We ran HSE06 on an Al_Si-Al_Si pair in β-trisilicon tetranitride (charge -1, spin 1/2, about Cs symmetry, nucleus: N with 3 Si at 1.74 to 1.75 Å, 2.84 Å from the atom with the most spin, mean of 2 alike) and found that its ¹⁴N principal hyperfine coupling constant (smallest in magnitude) is 1.35 MHz, its ¹⁴N A-tensor eigenvalue of intermediate magnitude is 1.36 MHz, its ¹⁴N HFC tensor principal value of greatest magnitude is 14.9 MHz and its core-polarization contribution to the ¹⁴N isotropic hyperfine coupling constant is -4.34 MHz.
We ran r²SCAN+rVV10//rev-vdW-DF2 on the reaction Pt(MeCp)(CH3)3(g) + 3/8 CH3OH(g) → Pt(s) + cyclo[C(CH2)CHCHCHCH](g) + 3/2 C2H2(g) + 3/8 CO(g) + 17/4 H2(g) (remark: this method missed its lab check, putting depositions too far uphill) and found that its ΔE_rxn (electronic) is 6.08 eV, its ΔG at 200 °C with each gas at 1 bar is 1.57 eV, its ΔG at 300 °C with each gas at 1 bar is 0.84 eV and its ΔG at 400 °C with each gas at 1 bar is 0.10 eV.
When wurtzite Zn0.67Mg0.33O with Li on 4.17% of the cation sites and compensating vacancies on 2.08% of the O sites (stress-free, one quasi-random Zn30Mg16Li2O47 cell, uniform polarization reversal through the layered hexagonal structure) is calculated with PBEsol (remark: the same calculation in r2SCAN+rVV10 missed its lab check; real films switch at far lower fields), the intrinsic Ec from the steepest slope of the path (forward) is 10.8 MV/cm and the ideal coercive field from the steepest point of the switching energy profile, backward is 10.0 MV/cm.
We ran rev-vdW-DF2 on adsorbed MoO2F2 on Mo(110) with preadsorbed NH at 10.7 per nm² (1.12 nm² surface supercell) (remark: the layer rearranges into a higher form than its reference, and a lower one may exist) and found that its shortest Mo_ads–Mo_surf distance is 2.62 angstrom, its nearest-neighbour O_ads–Mo_surf distance is 2.08 angstrom, its longest molybdenum-fluorine bond length in the adsorbate is 1.95 angstrom and its longest molybdenum-oxygen bond length in the adsorbate is 2.08 angstrom.
We ran PBEsol ΔSCF on HSE06 geometries on an O atom (bonded to 3 Al at 1.73 to 1.94 Å; 2.5 Å from the defect's centre; 5.1 Å into the amorphous Al2O3 from the interface) at an O vacancy (charge +2; 5.1 Å into the amorphous Al2O3 from the interface) in a stack of amorphous Al2O3 on an amorphous InGaZnO4 substrate (remark: atoms' shifts narrowly missed their lab check; one small model of the interface; includes a wider rearrangement of the stack) and found that its EB − ⟨EB⟩ for O 1s (average taken inside the amorphous Al2O3 without the defect) is 0.30 eV, its ΔE_init(O 1s) relative to the mean binding energy inside defect-free a-Al2O3 is 0.37 eV and its core-hole screening part of the oxygen 1s XPS peak shift from the mean position inside the defect-free amorphous Al2O3 layer is -0.07 eV.
We ran PBEsol ΔSCF on r²SCAN+rVV10 geometries on a surface Mg atom (bonded to 5 O, and to F of the adsorbate; 2.2 Å below the adsorbate-free surface's top heavy atom; one of 2 alike) beside reacted hexafluorobutadiene (split into C4F5 (on Mg and O) and F (on Mg)) on bare MgO(100) surface (at a coverage of 0.71/nm²) (remark: its lab check passed, but had no case like this; its calibration, in a metal, may not carry over; other products may be lower) and found that its Mg 2p3/2 core ionization energy (relative to the vacuum level of the surface with no adsorbate, calibrated using one experimental peak) is 53.38 eV.
We ran TASK on r²SCAN geometries on sodium-doped ZnSe (F-43m) with a dopant concentration of 3.4×10²⁰ atoms/cm³ (1.56% of the zinc replaced) (non-SOC calculation, ordered array of neutral impurities, host at its undoped r2SCAN lattice constants) (remark: the same calculation in HSE06 missed its lab check) and found that its absorption-edge blueshift is 0.157 eV, its optical effective mass of holes m*_opt is 0.800 mₑ and its unscreened plasma frequency is 0.769 eV.
We ran PBEsol on HSE06 geometries on Nb on Zr's site next to interstitial O in monoclinic ZrO2 in P21/c (charge -2, spin 1/2, about C1 symmetry, nucleus: Zr with 8 O at 2.08 to 2.52 Å, 3.39 Å from the atom with the most spin) (remark: hardly checked against measurements for such a metal; the isotropic part is numerically unsure by about 3 MHz; the isotropic part lacks core polarization) and found that its ⁹¹Zr isotropic hyperfine coupling constant is -15.6 MHz.
We ran r2SCAN on the metal atom (of those within 4 Å) whose 1s level changes most at interstitial H (charge +1) in a-InGaZnO4 obtained at a quenching rate of 3 K ps⁻¹ (remark: such values missed their lab check; a learned potential made the glass; some sites include a lasting rearrangement of the glass) and found that its magnitude of the ⁷¹Ga quadrupole coupling constant C_Q, averaged over 8 sites where the metal is Ga is 17.6 MHz, its min abs(C_Q) of ⁷¹Ga for 8 sites with Ga as that atom is 3.2 MHz, its magnitude of the strongest ⁷¹Ga NMR quadrupolar coupling C_Q among 8 such Ga sites is 33.1 MHz and its std. dev. (1σ) of abs(C_Q) for ⁷¹Ga over 8 sites where the atom is Ga is 10.0 MHz.
When an O atom (neighbours Ga at 1.80 Å (which has 4 O), Ga at 1.87 Å (5 O), In at 2.19 Å (6 O); 2.49 Å from the defect) at an O vacancy (charge +2; the missing O was bonded to 2 In and 2 Ga; nearest metals In at 2.1 Å, Ga at 2.4 Å, Ga at 2.5 Å, In at 2.5 Å and Ga at 3.6 Å) in amorphous indium-gallium oxide (1:2 In:Ga) (1 eV broadening applied, energy calibrant: measured ZnO peak) is calculated with r²SCAN with half a core hole (remark: such values missed their lab check; a learned potential made the glass), the photon energy at which the O K-edge absorption cross section first reaches 0.25 Mb is 532.33 eV, the O K-edge XAS centroid (528–548 eV) is 539.09 eV, the energy of the 1st of 3 peaks in the oxygen K-edge X-ray absorption spectrum is 535.0 eV, the O K-edge photoabsorption peak location (no. 2 of 3) is 539.4 eV and the energy of the 3rd of 3 absorption maxima at the oxygen K edge is 546.9 eV.
We ran r²SCAN with HSE06 band edges on Au_i in MgZn7Se8 in No. 216 (alloy with an ordered atomic arrangement) (remark: a lower state may be missing) and found that its highest stable charge state is 1 e.
We ran r²SCAN+rVV10 on the ligand transfer Cl* + BBr3 → Br* + BClBr2, which hands Br to a top Ni atom (originally bonded to 5 Cl) on NiCl2(10-14) surface (surface unit cell of 1.44 nm²) (remark: the saddle may be that of another motion) and found that its r(Br-Ni) at the TS, bond formed is 2.33 angstrom, its r(B-Cl) at the TS, bond formed is 1.77 angstrom, its r(B-Br) at the TS, bond broken is 4.70 angstrom, its r(Cl-Ni) at the TS, bond broken is 3.73 angstrom and its lower bound on the imaginary frequency of the first-order saddle point is 33 cm^-1.